First-principles data

1. α-cristobalite SiO2(101) with 4.9 Si-H per nm², O atom (in OH; bonded to H, and to Si of the surface) of reacted atomic O (turned into OH (with H from the slab, on Si)), coverage 0.61 per nm²: r²SCAN ΔSCF on r²SCAN+rVV10 geometries (remark: its lab check passed, but had no case like this; other products may be lower) core-level O 1s binding energy (from the vacuum level of the adsorbate-free surface, calibrated to one measured line) 538.56 eV, core-level O 1s binding-energy shift (relative to the substrate's own line) 0.84 eV, initial-state part of the O 1s shift (relative to the substrate's own line) 0.13 eV, final-state (screening) part of the O 1s shift (relative to the substrate's own line) 0.71 eV